Calculated properties

1. Pt2TiSe5Te (Cm): r2SCAN+D3(BJ) calculated energy band gap 0.22 eV
2. SnSeTe (C2/m), using the PtSeTe cell parameters: DFT-HSE06 calculated energy band gap 0.00 eV
3. B4NPAs2 (Pm): DFT-HSE06 calculated energy band gap 0.85 eV
4. magnesium calcium fluoride MgCa2F6 (P-31m), under uniaxial strain of +3% in the [0001] direction: N12-SX calculated energy band gap 9.34 eV
5. intermetallic Fe2Al3 (P-3m1), using the Fe2Ga3 cell parameters: WC calculated energy band gap 0.00 eV
6. bixbyite In2O3 (Ia-3), +2.4% isotropic strain within the (001) plane: evGW0@PBEsol calculated energy band gap 1.58 eV; vs lab value: unstrained In2O3 (bixbyite, Ia-3): band gap 2.7 eV (indirect, from optical absorption, approximate)
7. MgCsRbBrCl3 (I4mm): LDA (VWN) calculated energy band gap 4.21 eV
8. intermetallic TaPt4 (I4/m): r2SCAN+SOC calculated energy band gap 0.00 eV
9. intermetallic ZrHfPt (P4/nmm), using the ZrTiPt cell parameters: DFT-r2SCAN calculated energy band gap 0.00 eV
10. SrNiGeZn2 (Cmcm): DFT-HSE06 calculated energy band gap 0.00 eV
11. cesium potassium sulfide CsKS (R-3m), using the CsKSe cell parameters: DFT-r2SCAN calculated energy band gap 2.24 eV
12. HfZrIn (I4mm): DFT-PBEsol calculated energy band gap 0.00 eV
13. wurtzite CdSe (P6_3mc), under uniaxial strain of +0.75% in the [11-20] direction: DFT-PBEsol calculated energy band gap 0.52 eV; vs lab value: CdSe (P63mc): band gap 1.75 eV (n-type)
14. cubic double perovskite NbAlSr2O6, -1% isotropic strain within the (110) plane: HLE17 calculated energy band gap 3.18 eV
15. Si5C (P3m1), +0.8% biaxial strain in the (0001) plane: DFT-r2SCAN calculated energy band gap 0.00 eV
16. TaRuCoMg (F-43m), on the lattice of TaRuCoZn: DFT-r2SCAN calculated energy band gap 0.00 eV